Calculated properties

According to ωB97M-V//PBE0-D3(BJ), the gas-phase reaction Se(NEt2)2 → Se(NEt2) + NEt2 (remark: not checked against measurements) has a bond dissociation enthalpy at 298 K of 169.8 kJ mol⁻¹, a ΔGr at 298 K and 1 bar of 108 kJ mol⁻¹, a ΔGr at 500 K and 1 bar of 66 kJ mol⁻¹ and a ΔGr at 700 K and 1 bar of 25 kJ mol⁻¹. At the ωB97M-V//PBE0-D3(BJ) level, the gas-phase reaction SbH2(OMe) → SbH2 + OMe (remark: not checked against measurements) shows a bond dissociation enthalpy at 298 K of 262.4 kJ mol⁻¹, a ΔGr at 298 K and 1 bar of 215 kJ mol⁻¹, a ΔGr at 500 K and 1 bar of 183 kJ mol⁻¹ and a ΔGr at 700 K and 1 bar of 151 kJ mol⁻¹. At the PBE0-D3(BJ) level, the gas-phase reaction Sn(CF3)Cl3 → Sn(CF3)Cl2 + Cl shows a bond dissociation enthalpy at 298 K of 348.2 kJ mol⁻¹ and a reaction entropy at 298 K and 1 bar of 148 J/(mol K). According to ωB97M-V//PBE0-D3(BJ), the gas-phase reaction NbI3 → NbI2 + I (remark: not checked against measurements) has a bond dissociation enthalpy at 298 K of 269.2 kJ mol⁻¹, a ΔGr at 298 K and 1 bar of 233 kJ mol⁻¹, a ΔGr at 500 K and 1 bar of 207 kJ mol⁻¹ and a ΔGr at 700 K and 1 bar of 181 kJ mol⁻¹. According to ωB97M(2)//PBE0-D3(BJ), the gas-phase reaction TeMe(NCO) → TeMe + NCO (remark: not checked against measurements; spin-orbit coupling is treated only roughly) has a bond dissociation enthalpy at 298 K of 256.5 kJ mol⁻¹. According to ωB97M-V//PBE0-D3(BJ), the gas-phase reaction B(CF3)3 → B(CF3)2 + CF3 (remark: not checked against measurements) has a bond dissociation enthalpy at 298 K of 431.7 kJ mol⁻¹, a ΔGr at 298 K and 1 bar of 373 kJ mol⁻¹, a ΔGr at 500 K and 1 bar of 332 kJ mol⁻¹ and a ΔGr at 700 K and 1 bar of 292 kJ mol⁻¹. According to ωB97M-V//PBE0-D3(BJ), the gas-phase reaction Mn(CF3)(CO)5 → Mn(CF3)(CO)4 + CO (remark: this method missed its lab check) has a bond dissociation enthalpy at 298 K of 137.5 kJ mol⁻¹, a ΔGr at 298 K and 1 bar of 95 kJ mol⁻¹, a ΔGr at 500 K and 1 bar of 65 kJ mol⁻¹ and a ΔGr at 700 K and 1 bar of 35 kJ mol⁻¹. At the ωB97M-V//PBE0-D3(BJ) level, the gas-phase reaction Ba(OH)2 → Ba(OH) + OH (remark: not checked against measurements) shows a bond dissociation enthalpy at 298 K of 448.5 kJ mol⁻¹, a ΔGr at 298 K and 1 bar of 410 kJ mol⁻¹, a ΔGr at 500 K and 1 bar of 384 kJ mol⁻¹ and a ΔGr at 700 K and 1 bar of 358 kJ mol⁻¹. According to r2SCAN-D4//PBE0-D3(BJ), the gas-phase reaction BiH2 → BiH + H (remark: not checked against measurements; spin-orbit coupling is treated only roughly) has a bond dissociation enthalpy at 298 K of 201.8 kJ mol⁻¹. At the CCSD(T)//PBE0-D3(BJ) level, the gas-phase reaction Ti(nBu)Cl3 → TiCl3 + nBu shows a bond dissociation enthalpy at 298 K of 224.3 kJ mol⁻¹. According to r2SCAN-D4//PBE0-D3(BJ), the gas-phase reaction TiI(OMe)3 → Ti(OMe)3 + I has a bond dissociation enthalpy at 298 K of 298.9 kJ mol⁻¹. At the CCSD(T)//PBE0-D3(BJ) level, the gas-phase reaction Hf(OMe)3(OEt) → Hf(OMe)2(OEt) + OMe (remark: not checked against measurements) shows a bond dissociation enthalpy at 298 K of 496.0 kJ mol⁻¹. At the CCSD(T)//PBE0-D3(BJ) level, the gas-phase reaction Ti(C5Me5)(NH2)3 → Ti(C5Me5)(NH2)2 + NH2 (remark: not checked against measurements) shows a bond dissociation enthalpy at 298 K of 333.2 kJ mol⁻¹. According to PBE0-D3(BJ), the gas-phase reaction MoCl3(OiPr)2 → MoCl2(OiPr)2 + Cl has a bond dissociation enthalpy at 298 K of 274.9 kJ mol⁻¹ and a reaction entropy at 298 K and 1 bar of 144 J/(mol K). According to ωB97M(2)//PBE0-D3(BJ), the gas-phase reaction La(OAc)3 → La(OAc)2 + OAc (remark: not checked against measurements; the functionals disagree widely) has a bond dissociation enthalpy at 298 K of 581.7 kJ mol⁻¹. At the r2SCAN-D4//PBE0-D3(BJ) level, the gas-phase reaction CaMe2 → CaMe + Me (remark: not checked against measurements) shows a bond dissociation enthalpy at 298 K of 191.7 kJ mol⁻¹. According to PBE0-D3(BJ), the gas-phase reaction InH2F → InHF + H (remark: not checked against measurements) has a bond dissociation enthalpy at 298 K of 277.2 kJ mol⁻¹ and a reaction entropy at 298 K and 1 bar of 119 J/(mol K). At the PBE0-D3(BJ) level, the gas-phase reaction Sn(CF3)Cl3 → SnCl3 + CF3 shows a bond dissociation enthalpy at 298 K of 219.3 kJ mol⁻¹ and a reaction entropy at 298 K and 1 bar of 181 J/(mol K). According to PBE0-D3(BJ), the gas-phase reaction SiEt4 → SiEt3 + Et has a bond dissociation enthalpy at 298 K of 350.9 kJ mol⁻¹ and a reaction entropy at 298 K and 1 bar of 210 J/(mol K). According to CCSD(T)//PBE0-D3(BJ), the gas-phase reaction AlMe2(NC4H8) → AlMe2 + NC4H8 (NC4H8: pyrrolidino) (remark: not checked against measurements) has a bond dissociation enthalpy at 298 K of 397.5 kJ mol⁻¹. At the PBE0-D3(BJ) level, the gas-phase reaction AsH2(NCO) → AsH2 + NCO (remark: not checked against measurements) shows a bond dissociation enthalpy at 298 K of 309.4 kJ mol⁻¹ and a reaction entropy at 298 K and 1 bar of 148 J/(mol K). According to CCSD(T)//PBE0-D3(BJ), the gas-phase reaction InH2(SiMe3) → InH2 + SiMe3 (remark: not checked against measurements) has a bond dissociation enthalpy at 298 K of 261.7 kJ mol⁻¹. At the PBE0-D3(BJ) level, the gas-phase reaction Fe(C2H4)(CO)4 → Fe(CO)4 + C2H4 (remark: this method missed its lab check; a ground state's spin is unsure) shows a bond dissociation enthalpy at 298 K of 116.4 kJ mol⁻¹ and a reaction entropy at 298 K and 1 bar of 192 J/(mol K). At the CCSD(T)//PBE0-D3(BJ) level, the gas-phase reaction Ge(vinyl)Cl3 → GeCl3 + vinyl (remark: not checked against measurements) shows a bond dissociation enthalpy at 298 K of 362.9 kJ mol⁻¹.